When an O atom (bonded to 1 In, 1 Ga and 1 Zn; 2.91 Å from the defect) at an O vacancy holding two H (charge +2; as one H on metal and a hydroxyl; the missing O was bonded to 2 Ga and 1 Zn; nearest metals Ga at 1.8 Å, Ga at 1.9 Å, Zn at 2.6 Å, Zn at 3.2 Å and Ga at 3.4 Å) in amorphous oxide with a metal composition of In:Ga:Zn = 1:3:6 is calculated with HSE06 on r2SCAN geometries (remark: such values missed their lab check; a learned potential made the glass), the ¹⁷O QCC (C_Q) is 5.22 MHz.
We ran HSE06 on r2SCAN geometries on an O atom (bonded to 1 Ga and 2 Zn; 3.82 Å from the defect) at an O vacancy (charge +2; the missing O was bonded to 1 Ga and 3 Zn; nearest metals Ga at 2.1 Å, Zn at 2.4 Å, Zn at 2.4 Å, Zn at 2.6 Å and Zn at 3.3 Å) in amorphous Ga-Zn oxide (Ga:Zn = 1:2) (remark: such values missed their lab check; a learned potential made the glass; includes a lasting rearrangement of the glass; the sign means little, as η is near 1) and found that its ¹⁷O QCC (C_Q) is -4.34 MHz.